the HT-clinoenstatite MgSiO₃(001) surface (slab thickness = 9.8 Å) was studied in GGA-PBEsol, where its ⟨d_NN⟩ equals 1.687 Å, its distance between the top and bottom atomic planes of the slab equals 8.358 Å and its min. internuclear distance equals 1.558 Å.
Within GGA-PBE, the In₃AsSb₂(100) surface (space group I4̄m2) (slab thickness = 4.6 Å) is found to have a ⟨d_NN⟩ of 2.738 Å, a distance between the top and bottom atomic planes of the slab of 3.328 Å and a min. internuclear distance of 2.620 Å.
Within PBE+D3(BJ), a two-dimensional crystal of PtS₂ (space group P3̄m1) (4-layer) is found to have a ⟨d_NN⟩ of 2.390 Å, a thickness d from the bottommost to the topmost atom of 16.62 Å and a mean interlayer d-spacing of 4.723 Å.
the ordered Ti₀.₅Zr₀.₅N(110) surface (space group P4/mmm) (slab thickness = 11.0 Å) was studied in r²SCAN, where its ⟨d_NN⟩ equals 2.162 Å, its distance between the top and bottom atomic planes of the slab equals 9.001 Å and its min. internuclear distance equals 2.048 Å.
Within GGA-PBEsol, the AgNi(110) surface (space group Pm3̄m) (slab thickness = 4.2 Å) is found to have a ⟨d_NN⟩ of 2.531 Å, a distance between the top and bottom atomic planes of the slab of 2.847 Å and a min. internuclear distance of 2.497 Å.
A two-dimensional crystal of GeSb₂Te₄ (space group R3m) (2-layer) was studied in rev-vdW-DF2, where its ⟨d_NN⟩ equals 2.977 Å, its thickness d from the bottommost to the topmost atom equals 25.08 Å and its mean interlayer d-spacing equals 13.99 Å.
Within GGA-PBEsol, the AlCaLiF₆(112̄0) surface (space group P312) (slab thickness = 10.0 Å) is found to have a ⟨d_NN⟩ of 1.837 Å, a distance between the top and bottom atomic planes of the slab of 9.575 Å and a min. internuclear distance of 1.720 Å.
Within GGA-PBE, the zinc-blende CdTe(110) surface (slab thickness = 11.7 Å) is found to have a ⟨d_NN⟩ of 2.824 Å, a distance between the top and bottom atomic planes of the slab of 9.758 Å and a min. internuclear distance of 2.801 Å.
A (110) surface slab of CoGa (~12 Å thick, outermost Ga replaced by Hf) was studied in GGA-PBE, where its ⟨d_NN⟩ equals 2.475 Å and its nearest-neighbor distance between a substituted site and the rest of the film equals 2.530 Å.
the InScO₃(0001) surface (space group R3̄) (slab thickness = 18.9 Å) was studied in LDA, where its ⟨d_NN⟩ equals 2.044 Å, its distance between the top and bottom atomic planes of the slab equals 16.80 Å and its min. internuclear distance equals 1.967 Å.
the dhcp Co(0001) surface (slab thickness = 13.9 Å) was studied in GGA-PBEsol, where its ⟨d_NN⟩ equals 2.429 Å, its distance between the top and bottom atomic planes of the slab equals 11.94 Å and its min. internuclear distance equals 2.415 Å.
the Bi₂Au(111) surface (space group Fm3̄m) (slab thickness = 16.4 Å) was studied in GGA-PBE, where its ⟨d_NN⟩ equals 3.060 Å, its distance between the top and bottom atomic planes of the slab equals 14.33 Å and its min. internuclear distance equals 3.045 Å.
A (100) film of PdAg3 (about 10 Å thick, with Cd for the outermost Pd) was studied in GGA-PBE, where its ⟨d_NN⟩ equals 2.865 Å, its thickness d from the bottommost to the topmost atom equals 8.566 Å and its nearest-neighbor distance between a substituted site and the rest of the film equals 2.911 Å.
Within GGA-PBE, the (100) surface of BaSrHf2O6 (space group I-42m) (5.9 Å film) is found to have a ⟨d_NN⟩ of 2.116 Å, a distance between the top and bottom atomic planes of the slab of 4.766 Å and a min. internuclear distance of 1.934 Å.
the cubic SnMg₂(111) surface (slab thickness = 7.9 Å) was studied in GGA-PBE, where its ⟨d_NN⟩ equals 2.884 Å, its distance between the top and bottom atomic planes of the slab equals 5.282 Å and its min. internuclear distance equals 2.834 Å.
The (100) surface of Al2NP (space group P-4m2) (8.9 Å film) was studied in r²SCAN, where its ⟨d_NN⟩ equals 2.028 Å, its distance between the top and bottom atomic planes of the slab equals 7.840 Å and its min. internuclear distance equals 1.870 Å.
Within GGA-PBEsol, the (010) surface of Ti2TaMo3 (space group Cmmm) (4.6 Å film) is found to have a ⟨d_NN⟩ of 2.566 Å, a distance between the top and bottom atomic planes of the slab of 2.268 Å and a min. internuclear distance of 2.488 Å.
the wurtzite AlP(101̄0) surface (space group P6₃mc) (slab thickness = 13.3 Å) was studied in LDA, where its ⟨d_NN⟩ equals 2.321 Å, its distance between the top and bottom atomic planes of the slab equals 11.49 Å and its min. internuclear distance equals 2.244 Å.
the Al₂SrSi₂(112̄0) surface (space group P3̄m1) (slab thickness = 6.3 Å) was studied in GGA-PBEsol, where its ⟨d_NN⟩ equals 2.609 Å, its distance between the top and bottom atomic planes of the slab equals 4.499 Å and its min. internuclear distance equals 2.452 Å.
Within GGA-PBE, the TiSiC₂(101̄0) surface (space group P6₃mc) (slab thickness = 5.6 Å) is found to have a ⟨d_NN⟩ of 1.895 Å, a distance between the top and bottom atomic planes of the slab of 5.044 Å and a min. internuclear distance of 1.803 Å.
Within GGA-PBEsol, the (11-20) surface of ZrTiC (space group R3m) (4.8 Å film) is found to have a ⟨d_NN⟩ of 2.083 Å, a distance between the top and bottom atomic planes of the slab of 3.275 Å and a min. internuclear distance of 2.016 Å.
Within PBE+D3(BJ), a two-dimensional crystal of TiSSe (space group P3m1) (5-layer) is found to have a ⟨d_NN⟩ of 2.450 Å, a thickness d from the bottommost to the topmost atom of 26.05 Å and a mean interlayer d-spacing of 5.763 Å.
the YAuS₂(112̄0) surface (space group P3m1) (slab thickness = 6.6 Å) was studied in GGA-PBE (remark: doubtful: the cells may differ in a second way, such as a distortion that only some of them made, so their differences needn't come from the stated change), where its ⟨d_NN⟩ equals 2.488 Å and its min. internuclear distance equals 2.398 Å.
Within GGA-PBE, the ordered LiCl₀.₅Br₀.₅(110) surface (space group P4/mmm) (slab thickness = 21.4 Å) is found to have a ⟨d_NN⟩ of 2.593 Å, a distance between the top and bottom atomic planes of the slab of 19.13 Å and a min. internuclear distance of 2.423 Å.